According to DFT (PBEsol), a neutral Ba interstitial (Ba_{i}) in Ba2ScRuO6 [Fm-3m] (30-atom supercell, referenced to the pure elements) (remark: not the ground state) has a formation energy E$_{f}$ of 7.25 eV.

According to r2SCAN meta-GGA, a neutral I-on-In antisite in K2NaInI4 [P2/m] (32-atom cell, from the pure elements) has a formation energy E$_{f}$ of 1.28 eV.

At the DFT (PBEsol) level, the point defect N$_{\mathrm{i}}$[0] in PtNi$_{6}$Ge [P-6m2] (24-atom host supercell, chemical potentials taken from the elemental phases) shows a formation energy E$_{f}$ of 0.19 eV.

At the SevenNet-l3i5+D3(BJ) (machine-learned potential) level, the point defect Bi$_{\mathrm{i}}$[0] in Y$_{4}$Sb$_{3}$Bi [Pm-3m] (32-atom host supercell, chemical potentials taken from the elemental phases) shows a formation energy E$_{f}$ of 3.22 eV.

At the HSE06 hybrid DFT level, the point defect Va$_{\mathrm{Pb}}$[0] (site 1 of 2) in Pb$_{2}$TiSnO$_{6}$ [R3] (30-atom host supercell, chemical potentials taken from the elemental phases) (remark: doubtful: it relaxed to a cell whose proportions differ from the given one's by over 8%) shows a formation energy E$_{f}$ of 4.60 eV.

According to r2SCAN meta-GGA, a neutral Zn-on-Cd antisite (site 1 of 2) in Cd3ZnO4 [Cmmm] (32-atom cell, from the pure elements) has a formation energy E$_{f}$ of -0.35 eV.

According to r2SCAN meta-GGA, the point defect Ru$_{\mathrm{La}}$[0] (site 4 of 8) in La$_{4}$RuGa$_{2}$ [P1] (28-atom host supercell, chemical potentials taken from the elemental phases) (remark: doubtful: it includes the strain energy of another functional's geometry) has a formation energy E$_{f}$ of 1.24 eV.

At the r2SCAN+SOC level, the point defect Va$_{\mathrm{Sr}}$[0] (9-fold site) in BaSr$_{3}$Pd [I4mm] (25-atom host supercell, chemical potentials taken from the elemental phases) (remark: doubtful: it includes the strain energy of another functional's geometry) shows a formation energy E$_{f}$ of 1.29 eV.

At the r2SCAN meta-GGA level, the point defect Va$_{\mathrm{Mo}}$[0] in TaW$_{2}$Mo [Fm-3m] (32-atom host supercell, chemical potentials taken from the elemental phases) shows a formation energy E$_{f}$ of 5.34 eV.

At the r2SCAN meta-GGA level, the point defect Mo$_{\mathrm{Y}}$[0] (site 1 of 2) in Y$_{3}$MoC$_{3}$ [Cmcm] (28-atom host supercell, chemical potentials taken from the elemental phases) shows a formation energy E$_{f}$ of 1.51 eV.

At the r2SCAN meta-GGA level, a neutral Te interstitial in Y8GeP3Te4 [R-3m] (32-atom cell, from the pure elements) shows a formation energy E$_{f}$ of 3.00 eV.

According to LAK, the point defect Mg$_{\mathrm{Si}}$[0] in cubic Mg$_{2}$Si (48-site supercell, μ_Si at the Si-rich limit) has a formation energy E$_{f}$ of 3.53 eV.

At the r2SCAN meta-GGA level, a neutral Ta vacancy in MgTaRuCo [F-43m] (32-atom cell, from the pure elements) (remark: doubtful: it includes the strain energy of another functional's geometry) shows a formation energy E$_{f}$ of 4.90 eV.

At the rMS-RPBEl level, the point defect Va$_{\mathrm{Ga}}$[0] (site 1 of 2) in Ga$_{3}$AlP$_{2}$As$_{2}$ [Fmm2] (32-atom host supercell, chemical potentials taken from the elemental phases) (remark: doubtful: it includes the strain energy of another functional's geometry) shows a formation energy E$_{f}$ of 3.89 eV.

According to r2SCAN meta-GGA, the point defect Ag$_{\mathrm{i}}$[0] in Ag$_{4}$Al$_{3}$ [R3m] (28-site supercell, μ_Al at the Al-rich limit) has a formation energy E$_{f}$ of 3.78 eV.

At the PET-OMAD-S (machine-learned potential) level, a neutral Ga vacancy (site 1 of 6) in Ga4AsSb3 [Cm] (32-atom cell, from the pure elements) shows a formation energy E$_{f}$ of 2.01 eV.